{"compound": "Be4 Cd1 Te5", "space_group": "I-4m2, #119", "method": "r2SCAN+rVV10", "magnetization M [μB per atom]": 0.00}
{"compound": "monoclinic lanthanum tantalate", "space_group": "P21/c, #14", "method": "HSE06", "computed bandgap energy [eV]": 5.06}
{"compound": "Bi1 In1 Te1", "space_group": "Pnma, #62", "method": "r2SCAN+rVV10", "D_calc [g/cm3]": 7.23, "decomposition energy (negative if stable) [meV/atom]": -13, "E_coh [eV atom⁻¹]": 2.87}
{"compound": "S2 Sc1 Tl1", "space_group": "P63/mmc, #194", "method": "r2SCAN+rVV10", "ΔE_f [eV atom⁻¹]": -1.61}
{"compound": "C1 Er2 N6 Si4", "space_group": "P21/c, #14", "method": "r2SCAN", "shear modulus [GPa]": 111, "Young's modulus E [GPa]": 278}
{"compound": "Al3 Zr5", "space_group": "I4/mcm, #140", "system": "(310) surface", "method": "r2SCAN", "γ_surf [J/m^2]": 1.91}
{"compound": "Ca3 F2 Nb4 O12", "space_group": "R-3m, #166", "system": "(21-31) surface", "method": "r2SCAN", "γ_surf [J/m^2]": 1.07}
{"compound": "pseudowollastonite-type BaGeO3", "space_group": "C2/c", "method": "r2SCAN with the gap of HSE06, with independent particles", "193 nm k value of the film": 0.16, "n_film(193 nm)": 2.05}